Calculated properties

trigonal Fe2Mn3Pt (P-3m1, no. 164) by PBEsol => net magnetization 1.8 μB/atom
triclinic MgCdCoAs2O8 (P1, no. 1), ε_biax = +1.6% in the (001) plane by AM05 => net magnetization 0.2 μB/atom